First-principles data

Formula; Space group; Case; Functional; Remark; Result
HfNaON; R3m, #160; -; DFT-r2SCAN; -; energy of formation -2.21 eV per atom
NiAgRbF6; F-43m, #216; -; r2SCAN+U; -; "density 4.54 g/cm³; energy above competing phases 64 meV/atom"
ScNbN2; R-3m; -; DFT-r2SCAN; -; net moment 0.00 μB per atom
SnPbPd; Cmce, #64; treated as non-magnetic; DFT-r2SCAN; -; volume 23.2 Å³ per atom
lead(II) carbonate; P213, #198; -; r2SCAN with spin-orbit coupling; -; valley splitting of the valence edge in r2SCAN 0.000 meV
CuBeInS3; P61; -; DFT-r2SCAN; -; energy of formation -0.80 eV per atom
RuNi3Na2O8; C2/m, #12; -; r2SCAN+U; the magnetic order is undecided; "largest atomic moment 1.41 μB; magnetisation 0.38 T; size of the spin polarisation at Fermi level 66 %; lead of parallel spins over the best other order 1 meV per magnetic atom"
BC2N; R3m, #160; -; r2SCANh; -; "theoretical least direct gap 7.13 eV; density 3.51 g/cm³; energy above competing phases 269 meV/atom"
ZnNa5SiP; P-6m2, #187; -; LAK; -; "density 2.32 g/cm³; energy above competing phases 24 meV/atom"
Pt2TlSe3; P-3m1, #164; -; DFT-PBE; -; "density 9.08 g/cm³; cohesive energy 3.94 eV/atom"
V5O8; C2/m, #12; -; r2SCAN+U; -; "largest atomic moment 1.47 μB; magnetisation 0.76 T; lead of parallel spins over the best other order 6 meV per magnetic atom"
Cs2P3; Fmmm, #69; -; r2SCAN+rVV10; -; energy of formation -0.62 eV per atom
SrFe2As2; I4/mmm; -; DFT-PBE; -; energy of formation -0.56 eV per atom
CaTl4Rb4O5; C2/m, #12; -; r2SCAN+rVV10; -; energy of formation -1.28 eV per atom
ScY2H3Te3; P-6m2, #187; -; GW (G₀W₀@r2SCAN); -; theoretical band gap 2.11 eV
Cs2SrTa2O7; Cmmm; -; r2SCAN+rVV10; -; volume 16.7 Å³ per atom